{"compound": "Hf2Zr3TaN6", "space_group": "P3m1, no. 156", "method": "WC", "mean density of states in a window of roughly ±0.4 eV centred on EF [states/eV per atom]": 0.293}
{"compound": "α-lithium aluminate", "system": "+2.4% uniaxial strain along [1-100]", "method": "GGA-PBE", "⟨ε⊥⟩ [%]": -0.372}
{"compound": "bridgmanite (MgSiO3)", "space_group": "Pnma", "system": "at 2.5 GPa", "method": "GGA-PBE", "remark": "doubtful: it includes the strain energy of another functional's geometry", "H − H(Cm) [meV/atom]": -168.2}
{"compound": "MoTa3O8", "space_group": "Cm", "system": "at 6 GPa", "method": "GGA-PBEsol", "mean density of states in a window of roughly ±0.4 eV centred on EF [states/eV per atom]": 0.226}